Computed values

Calculations on AcBa2SF5 [P4/nmm, no. 129] with SCAN yield a calculated density of 5.81 g cm⁻³. Calculations on V12NbIrTi4Sr6O48 [P1, no. 1] with r2SCAN yield a calculated density of 3.82 g cm⁻³, an energy relative to competing phases of 3 meV/atom and an atomization energy per atom of 6.10 eV/atom. Calculations on AlGeAsO6 [P42nm, no. 102] with r2SCAN+rVV10 yield a calculated density of 5.56 g cm⁻³, an energy relative to competing phases of -5 meV/atom and an atomization energy per atom of 5.24 eV/atom. Calculations on ordered Mg0.8Zn0.2O [I4/m, no. 87] with r2SCAN+rVV10 yield a calculated density of 4.33 g cm⁻³, an energy relative to competing phases of 13 meV/atom and an atomization energy per atom of 5.06 eV/atom. Calculations on SnAg4Ge3P4H12I12 [P1, no. 1] with HSE06 yield a calculated density of 3.79 g cm⁻³ and an energy relative to competing phases of -4 meV/atom. Calculations on Sr3B2N4 [Pm-3m] with r2SCAN yield a calculated density of 3.81 g cm⁻³, an energy relative to competing phases of 7 meV/atom and an atomization energy per atom of 5.38 eV/atom. When Sr3B2N4 (α, cubic, Im-3m) is measured, the density is 3.8 g/cm³ (calculated from X-ray cell). Calculations on Ga7Co8Ge5 [P3m1, no. 156] with r2SCAN yield a calculated density of 8.23 g cm⁻³, an energy relative to competing phases of 38 meV/atom, an atomization energy per atom of 3.97 eV/atom and a density of states at the Fermi level of 0.57 per eV per atom. With r2SCAN, we obtain for NiFeP6 [Pn-3, no. 201] a calculated density of 4.32 g cm⁻³, an energy relative to competing phases of -30 meV/atom, an atomization energy per atom of 4.12 eV/atom and a density of states at the Fermi level of 0.02 per eV per atom.